We ran r2SCAN on Sn$_{3}$Ti$_{5}$Hf [P6$_{3}$/mcm, #193] and found that its avg. Bader vol. (Hf) is 17.8 Å3, its avg. Bader vol. (Ti) is 13.6 Å3 and its avg. Bader vol. (Sn) is 27.7 Å3.

We ran r2SCAN on Ba2Pd3Ga5 [Ibam] and found that its avg. Bader vol. (Ba) is 25.1 Å3, its avg. Bader vol. (Pd) is 23.1 Å3 and its avg. Bader vol. (Ga) is 19.0 Å3.